First-principles data

According to r2SCAN+rVV10, Nb2 Se8 V1 W1 (space group Pmm2) (remark: doubtful) has a spin polarisation in the vicinity of the Fermi level of -18.31 %.
According to PET-MAD-S 1.6 (machine-learned potential), Li2 Mg1 S4 Si1 (space group I4̄) (biaxially strained by -2% in the (001) plane) has an E_strain of 2.207 meV/atom and a ⟨σ∥⟩ (tension positive) of -0.887 GPa.
At the HSEsol level, Ag1 Al5 Ti4 (space group P4/mmm) (uniaxial strain ε = +2.4% along [001]) shows an electronic DOS in a window of about ±0.2 eV centered on the Fermi energy of 0.402 states/eV per atom.
At the DFT (PBEsol) level, Ba2ScTaO6 (space group P4/mmm) (remark: doubtful) shows an average high-frequency dielectric constant of 5.168 and a polarization-averaged long-wavelength refractive index of 2.273.
According to hybrid DFT (HSE06), Nb₂AlC MAX phase (space group P6₃/mmc) has a volume of 14.4 Å^3/atom.
According to DFT (r2SCAN), MgRh4In3 (space group Cmmm) has a calculated bandgap of 0.00 eV.
According to M05, Al4 In1 P1 Sb4 (space group I4̄) (under 0.5 GPa pressure) has a calculated bandgap of 2.52 eV.
At the LAK level, H1 Li1 Te1 (space group Pmc2₁) (biaxially strained by +0.75% in the (100) plane) shows a reciprocal of the direction-averaged inverse hole effective mass of 0.630 m_e.
According to TASK, Cu2 I6 Te1 (space group R3̄) has a calculated minimum vertical band gap of 1.568 eV.
According to hybrid DFT (HSE06), Sc6 Se1 Te8 (space group P3m1) has a calculated minimum vertical band gap of 1.818 eV.
According to DFT (PBEsol), Sr2AlNbO6 (space group P4/mmm) (P4/mmm order with 67% unlike pairs) has a volume of 11.8 Å^3/atom.
At the hybrid DFT (HSE06) level, Al5 As4 In1 P2 (space group P3m1) shows a calculated bandgap of 1.36 eV.